First-principles data

Cd2HgY [Cmcm], (010) facet
functional: DFT-r2SCAN
work function Φ: 3.90 eV

NiW [P2_1/m], (001) facet, no spin
functional: DFT-r2SCAN
work function Φ: 5.14 eV

Al3Cu4 [R-3], (14-50) facet
functional: DFT-r2SCAN
work function Φ: 4.68 eV

CuSi2Y [Cmcm], (110) facet
functional: DFT-r2SCAN
work function Φ: 2.97 eV

NbTa4W4 [I4/mmm], (211) facet
functional: DFT-r2SCAN
work function Φ: 4.33 eV

LaLi3Pt2 [C2/m], (310) facet
functional: DFT-r2SCAN
work function Φ: 2.85 eV

A15 AsV3 [Pm-3n], (310) facet
functional: DFT-r2SCAN
work function Φ: 4.01 eV

AsGe3Te6 [P2_1/m], (10-2) facet
functional: r2SCAN+D4
work function Φ: 4.60 eV

ScGe [Cmcm], (010) surface
functional: r2SCAN+rVV10
work function Φ: 2.85 eV

L21 AlNi2Zr, (221) facet, no spin
functional: DFT-r2SCAN
work function Φ: 3.60 eV

B2 ScIr [Pm-3m], (100) surface
functional: DFT-r2SCAN
work function Φ: 3.65 eV

CuHf3N [Cmcm], (011) facet
functional: DFT-r2SCAN
work function Φ: 3.66 eV

B2 ZnZr, (110) facet
functional: DFT (LDA)
work function Φ: 4.38 eV

Tb2MgGe2 [P4/mbm], (110) surface
functional: DFT-r2SCAN
work function Φ: 3.36 eV

Mn2Pd7Sn3 [P-3m1], (0001) facet
functional: DFT-r2SCAN
work function Φ: 4.42 eV

Bi3Te4 [R-3m], (0001) facet
functional: rev-vdW-DF2
work function Φ: 4.59 eV